r2SCAN+U run on Mo2 O6 W1 in P42/mnm finished: highest mode slope = 3.6 cm-1/GPa, highest mode Gruneisen parameter = 0.96, least Gruneisen parameter of modes from 50 cm-1 = -6.2, bulk modulus = 219 GPa
DFT-r2SCAN run on L12 MnZn3 in Pm-3m finished: highest mode slope = 4.9 cm-1/GPa, highest mode Gruneisen parameter = 1.98, least Gruneisen parameter of modes from 50 cm-1 = 1.98, bulk modulus = 95 GPa
DFT-r2SCAN run on Al2 C2 Ca1 in P-3m1 finished: highest mode slope = 6.1 cm-1/GPa, highest mode Gruneisen parameter = 1.35, least Gruneisen parameter of modes from 50 cm-1 = 0.64, bulk modulus = 132 GPa
DFT-r2SCAN run on Ga1 O4 Ru1 in P21/c finished: highest mode slope = 5.1 cm-1/GPa, highest mode Gruneisen parameter = 1.46, least Gruneisen parameter of modes from 50 cm-1 = -4.6, bulk modulus = 222 GPa
DFT-r2SCAN run on Ag3BO3 in R-3c finished: highest mode slope = 5.3 cm-1/GPa, highest mode Gruneisen parameter = 0.23, bulk modulus = 55 GPa
DFT-r2SCAN run on alpha-Ga4GeO8 in C2/m finished: highest mode slope = 5.1 cm-1/GPa, highest mode Gruneisen parameter = 1.03, least Gruneisen parameter of modes from 50 cm-1 = -0.7, bulk modulus = 166 GPa
DFT-r2SCAN run on YPd in Cmcm finished: highest mode slope = 3.8 cm-1/GPa, highest mode Gruneisen parameter = 2.00, least Gruneisen parameter of modes from 50 cm-1 = 0.8, bulk modulus = 87 GPa
DFT-r2SCAN run on langasite-type Sr3Ga3TaSi2O14 finished: highest mode slope = 4.0 cm-1/GPa, highest mode Gruneisen parameter = 0.42, least Gruneisen parameter of modes from 50 cm-1 = -1.0, bulk modulus = 105 GPa
DFT-r2SCAN run on Zn2Si2As3P in C2 finished: highest mode slope = 7.8 cm-1/GPa, highest mode Gruneisen parameter = 1.40, least Gruneisen parameter of modes from 50 cm-1 = -0.9, bulk modulus = 81 GPa
DFT-r2SCAN run on Ni1 P3 Si2 in Imm2 finished: highest mode slope = 6.2 cm-1/GPa, highest mode Gruneisen parameter = 1.39, least Gruneisen parameter of modes from 50 cm-1 = -0.8, bulk modulus = 115 GPa
DFT-r2SCAN run on Os2 Si2 Th1 in I4/mmm finished: highest mode slope = 4.0 cm-1/GPa, highest mode Gruneisen parameter = 1.88, least Gruneisen parameter of modes from 50 cm-1 = 1.0, bulk modulus = 189 GPa
DFT-r2SCAN run on O6 Pb2 Ti1 Zr1 in R3m finished: highest mode slope = 7.6 cm-1/GPa, highest mode Gruneisen parameter = 1.23, least Gruneisen parameter of modes from 50 cm-1 = -5.1, bulk modulus = 129 GPa [observed: PbZr0.5Ti0.5O3 (alloy): bulk modulus = 76 GPa (ceramic, sample possibly porous)]
r2SCAN+rVV10 run on Al1 Ga3 Sb4 in P-43m finished: highest mode slope = 7.2 cm-1/GPa, highest mode Gruneisen parameter = 1.27, least Gruneisen parameter of modes from 50 cm-1 = -1.9, bulk modulus = 56 GPa
DFT-r2SCAN run on LuBi2O4Cl in P4/mmm finished: highest mode slope = 4.4 cm-1/GPa, highest mode Gruneisen parameter = 0.56, least Gruneisen parameter of modes from 50 cm-1 = 0.3, bulk modulus = 72 GPa
r2SCAN+rVV10 run on In2 Te5 in I4/m finished: highest mode slope = 4.2 cm-1/GPa, highest mode Gruneisen parameter = 0.46, least Gruneisen parameter of modes from 50 cm-1 = 0.2, bulk modulus = 21 GPa
r2SCAN+rVV10 run on matlockite-type BaHBr finished: highest mode slope = 21.0 cm-1/GPa, highest mode Gruneisen parameter = 0.82, least Gruneisen parameter of modes from 50 cm-1 = 0.6, bulk modulus = 34 GPa
DFT-r2SCAN run on 6H-Ba4Ta2O9 in P63/m finished: highest mode slope = 7.3 cm-1/GPa, highest mode Gruneisen parameter = 0.74, least Gruneisen parameter of modes from 50 cm-1 = -1.8, bulk modulus = 81 GPa
DFT-r2SCAN run on matlockite-type PrOCl finished: highest mode slope = 4.0 cm-1/GPa, highest mode Gruneisen parameter = 0.68, least Gruneisen parameter of modes from 50 cm-1 = 0.68, bulk modulus = 81 GPa
DFT-r2SCAN run on Ba3 Gd4 O9 in R32 finished: highest mode slope = 7.8 cm-1/GPa, highest mode Gruneisen parameter = 1.29, least Gruneisen parameter of modes from 50 cm-1 = 0.3, bulk modulus = 106 GPa
DFT-r2SCAN run on L12 Pd3Sn finished: highest mode slope = 3.2 cm-1/GPa, highest mode Gruneisen parameter = 2.66, least Gruneisen parameter of modes from 50 cm-1 = 2.66, bulk modulus = 167 GPa
DFT-r2SCAN run on Be2 N3 P1 in Cmc21 finished: highest mode slope = 4.2 cm-1/GPa, highest mode Gruneisen parameter = 0.94, least Gruneisen parameter of modes from 50 cm-1 = 0.1, bulk modulus = 231 GPa
DFT-r2SCAN run on Bi1 Ga1 Pt2 Zr2 in I-42d finished: highest mode slope = 2.6 cm-1/GPa, highest mode Gruneisen parameter = 1.55, least Gruneisen parameter of modes from 50 cm-1 = 1.3, bulk modulus = 136 GPa
r2SCAN+U run on Fe1 O6 Sb2 in P42/mnm finished: highest mode slope = 6.3 cm-1/GPa, highest mode Gruneisen parameter = 1.59, least Gruneisen parameter of modes from 50 cm-1 = -5.7, bulk modulus = 194 GPa
DFT-r2SCAN run on Co3 Ir2 in C2/m finished: highest mode slope = 1.7 cm-1/GPa, highest mode Gruneisen parameter = 1.54, least Gruneisen parameter of modes from 50 cm-1 = -1.2, bulk modulus = 207 GPa